CHCHO adsorbate on W(110) by rev-vdW-DF2 (remark: this method missed its lab check) → formation energy (against CH4(g), H2O(g) and H2(g)) 0.74 eV
bare Al(111) surface, C atom (bonded to 3 H and C; one of 2 alike) of intact adsorbed ZnEt2, at a coverage of 0.91/nm² by r²SCAN+rVV10 (remark: at best metastable, as a reacted form is lower) → shortest bond length C-H 1.09 Å, longest bond length C-H 1.10 Å, bond length C-C 1.52 Å, height above the adsorbate-free surface's top heavy atom 3.8 Å
reaction 2 RuCp2(g) + 3 SiH2I2(g) → Ru2Si3(s) + 10 C2H2(g) + 3 H2(g) + 3 I2(g) by ωB97M-V with measured sublimation enthalpies and rev-vdW-DF2's formation energy of the solid (remark: this method missed its lab check) → reaction enthalpy at 298 K 20.20 eV
NH2⁻ formation from Sb(NH2)3 by gas-phase DEA with loss of neutral Sb(NH2)2 by ωB97M-V//ωB97X-D3(BJ) (remark: not checked against measurements) → thermochemical threshold energy at 0 K 2.24 eV
gaseous IrH2F2, name: difluorodihydridoiridium by PBE0-D3(BJ)//ωB97X-D3(BJ) (remark: not checked against measurements) → vertical ionization energy 10.15 eV, adiabatic ionization energy (the cation is rearranged) 9.54 eV, vertical electron affinity 1.77 eV, adiabatic electron affinity 2.21 eV, anion vertical detachment energy 2.60 eV
tetragonal HfO2:Ge (P42/nmc, Ge at 25% of cations), zero pressure, one Hf24Ge8O64 SQS by HSE06 on r²SCAN+rVV10 geometries (remark: not checked against measurements; the tetragonal cell is distorted, and is tetragonal only on average) → theoretical band gap (counting any defect levels) 5.5 eV
HfO2/nitrided SiO2 on Si(001), Si atom (bonded to 1 O at 1.72 Å and 3 Si at 2.31 to 2.53 Å; 0.4 Å into the Si from the Si/SiO2 interface at the channel's upper face) in a stack by PBEsol ΔSCF on HSE06 geometries (remark: atoms' shifts narrowly missed their lab check; one small model of the interface; the frozen core made Si's shifts 12% too large in test molecules) → core-level Si 2p binding-energy shift (relative to the mean line inside the Si) 1.02 eV, initial-state part of the Si 2p shift (relative to the mean line inside the Si) 0.97 eV, final-state (screening) part of the Si 2p shift (relative to the mean line inside the Si) 0.05 eV
SiCHCH2/θ-CuAl2(001) (Al-terminated) by RPBE//rev-vdW-DF2 (remark: the same calculation in rev-vdW-DF2 missed its lab check) → formation energy (against CH4(g), SiH4(g) and H2(g)) 2.46 eV
H3O⁺-mediated Si–O bond hydrolysis in Si(OH)2F–OSiH3 (SiO2 cluster model) in aqueous solution, 1 further explicit water, etchant at 1 mol/L, associative path by r²SCAN-D4/SMD//B3LYP-D4 (remark: this method missed its lab check; a structure keeps a stray imaginary mode; with so few waters the separated reactants lie too high, so the etchant seems too reactive) → Gibbs energy barrier at 25 °C (largest rise from the reactants or any minimum reached first) 82.9 kJ/mol, log10 of the Eyring rate per bond in s⁻¹ (25 °C, 1 mol/L of etchant) -1.7
the reaction Ni(CO)4* → Ni(CO)3* + CO* on Al/Ni-terminated NiAl(110) precovered with 4.3 C2H5 per nm², 0.94 nm² cell by rev-vdW-DF2 (remark: this method missed its lab check on clean surfaces' barriers; the layer rearranges into a higher form than its reference, and a lower one may exist) → activation barrier from the adsorbed reactant 0.70 eV, energy of the transition state relative to the gas-phase reactant 0.43 eV
amorphous InGaZnO4 with 6.9 OH/nm², band of the O-H stretch of weakly hydrogen-bonded OH bonded to Ga (one mode per cell), 1.2 nm² surface cell by rev-vdW-DF2 (remark: such values missed their lab check in r2SCAN+rVV10; one small patch, and a learned potential made the glass) → harmonic wavenumber 3665 cm-1
amorphous SiO2 with 4.1 OH/nm², reaction [C11H19O2]* + Ru(EtCp)2 → EtCp* + [C11H19O2]Ru(EtCp)* (Ru(EtCp)2 = bis(ethylcyclopentadienyl)ruthenium) at a full inhibitor layer of 2,2,6,6-tetramethyl-3,5-heptanedione (enol) (bound by Hthd + OH* → C11H19O2* + H2O; 1.4 per nm²), less one molecule per cell,, A = 1.45 nm², P = 10 Pa by transition-state theory on ωB97M-V//r²SCAN+rVV10 (remark: not checked against measurements; from a constrained structure, not a true saddle; one patch of a glass that a learned potential made; the final products' energy is unknown; the slab has a lower form; with estimated vibrations) → log10 of the net rate per site in s⁻¹, ignoring competing reactions (150 °C) -65.5, log10 of the net rate per site in s⁻¹, ignoring competing reactions (250 °C) -53.2, log10 of the net rate per site in s⁻¹, ignoring competing reactions (350 °C) -44.8
amorphous Si3N4 with 4.3×10¹⁴ cm⁻² NH2 and 4.3×10¹⁴ cm⁻² NH, reaction N-H* + HfCp(NMe2)3 → N-Hf(C5H5)(NMe2)2* + HNMe2 (HfCp(NMe2)3 = (cyclopentadienyl)tris(dimethylamido)hafnium) at a full inhibitor layer of butanal (bound by butanal → C4H8O*; 0.9 per nm²), A = 1.16 nm², P = 10 Pa by transition-state theory on optB88-vdW//r²SCAN+rVV10 (remark: not checked against measurements; its edge-sharing tetrahedra may be unusually reactive; one patch of a glass that a learned potential made; the slab has a lower form; with estimated vibrations) → Arrhenius activation energy of the reaction from the adsorbed state (250 °C) 0.71 eV, log10 of the rate constant of the reaction from the adsorbed state in s⁻¹ (250 °C) 4.2, log10 of the reverse rate constant in s⁻¹ (250 °C) 9.8, log10 of the reaction probability per collision (250 °C) -2.7
pristine Cu(111), tetrakis(dimethylamido)zirconium adsorbed on a full inhibitor layer of butanethiol (bound by BuSH → C4H9S* + ½ H2; 6.1 per nm²), less one molecule per cell,, surface cell area 1.48 nm² by rev-vdW-DF2//r²SCAN+rVV10 (remark: not checked against measurements) → molecular adsorption energy (negative if bound) -0.54 eV
MnP-type nickel monosilicide (space group Pnma), relaxed using the r2SCAN functional, b the shortest axis and c the longest by HSE06 + Boltzmann transport with a constant relaxation time (remark: the same calculation in r2SCAN missed its lab check on Hall coefficients for a constant mean free path) → ordinary weak-field Hall coefficient at 295 K (negative if electron-like) (field along a) 0.696 ×10⁻¹⁰ m³/C, ordinary weak-field Hall coefficient at 295 K (negative if electron-like) (field along b) -3.02 ×10⁻¹⁰ m³/C, ordinary weak-field Hall coefficient at 295 K (negative if electron-like) (field along c) 0.857 ×10⁻¹⁰ m³/C, ordinary weak-field Hall coefficient at 295 K (negative if electron-like) (averaged over directions) -0.488 ×10⁻¹⁰ m³/C
the reaction Al(N(CH3)2)Cl2* → AlCl2* + N(CH3)2* on Al-terminated γ-TiAl(110) by r²SCAN+rVV10//rev-vdW-DF2 (remark: this method puts whole depositions too far uphill; the slab's lower magnetic state isn't used) → reaction energy (each species adsorbed separately) 0.47 eV